Computed values

crystal & space group & functional & bulk elastic modulus [GPa] \\
\hline
V$_{3}$Cr$_{3}$Ge$_{2}$ & R32 & r²SCAN & 116 \\
AgZnFeF6 & P-31c & r2SCAN+U & 54 \\
AuZnGa2 & P21/m & r²SCAN & 90 \\
AgGaSnTe$_{4}$ & I$\bar{4}$ & r2SCAN+rVV10 & 30 \\
Sn$_{4}$SbTe$_{7}$ & P$\bar{3}$m1 & r2SCAN+rVV10 & 34 \\
Sr$_{2}$Ni$_{4}$AlGe$_{3}$ & P$\bar{4}$m2 & r²SCAN & 92 \\
LaRu4Bi12 & Im-3 & r2SCAN+rVV10 & 88 \\
cubic antiperovskite Mg$_{3}$PN & - & r²SCAN & 100 \\